GGA-PBEsol predicts that In2S2Te (Cc) has a S–neighbour distance averaged over the 2 closest atoms of 2.471 Å and a Te–neighbour distance averaged over the 2 closest atoms of 2.806 Å.
GGA-PBE predicts that Ge2SSe3 (P1) has a S–neighbour distance averaged over the 2 closest atoms of 2.258 Å.
GGA-PBE predicts that SSe3Si2 (C2) has a S–neighbour distance averaged over the 2 closest atoms of 2.163 Å and a Se–neighbour distance averaged over the 2 closest atoms of 2.309 Å.